Simulation summary

Within GFN1-xTB (tight binding), 2H-carborundum (ε_[1$\bar{1}$00] = +1.2%, uniaxial) is found to have an energy relative to the unstrained cell of 1.769 meV/atom and a uniaxial stress, positive in tension of 4.176 GPa.

half-Heusler YNiSb ((001) in-plane biaxial strain of -1.2%) was studied in GGA-PBEsol, where its lowest optical phonon at the zone centre (negative if imaginary) equals 173.7 cm⁻¹.

CuCdAlS$_3$ in Cm was studied in GGA-PBEsol, where its bulk modulus equals 78 GPa.

Within GGA-PBEsol, strontium lutetium oxide (SrLu$_2$O$_4$) in Cmcm is found to have a formation energy of -3.38 eV per atom.

Within WC, NaCaLaCl$_6$ in P3 is found to have a volume of 23.0 Å³ per atom.

ZrCl4 in I-42m (at 4 GPa) was studied in r²SCAN+D3(BJ) (remark: without LO-TO splitting), where its highest zone-center phonon frequency equals 424 cm⁻¹.

Within PBEsol+DMFT, MnAu$_2$ in I4/mmm is found to have a largest lasting moment of a d shell in the paramagnet of 3.901 μB and a largest instantaneous moment of a d shell of 3.987 μB.

Cs$_3$Rb$_2$CuSb$_2$ in R$\bar{3}$m (applied [0001]–[11$\bar{2}$0] shear of +4.5%) was studied in GGA-PBEsol, where its energy relative to the unstrained cell equals 1.110 meV/atom and its shear stress equals 0.197 GPa.

Experiment gives CuO (tenorite, C2/c) a formation enthalpy of -157.3 kJ/mol (298 K). Within RPA@r²SCAN, copper monoxide (CuO) in P4$_2$/mmc (remark: doubtful: it includes the strain energy of another functional's geometry) is found to have a formation energy of -0.67 eV per atom.

Within HSE06, YScZn$_2$ in P4/mmm (remark: without LO-TO splitting) is found to have a highest zone-center phonon frequency of 193 cm⁻¹.

Mg$_3$Zn$_2$O$_5$ in R$\bar{3}$m was studied in r²SCAN, where its lowest optical phonon at the zone centre (negative if imaginary) equals 94.90 cm⁻¹.

Within GGA-PBEsol, Cs2RbRhF6 in R-3 (+0.75% shear strain between [11-20] and [0001]) (remark: without LO-TO splitting) is found to have a highest zone-center phonon frequency of 533 cm⁻¹.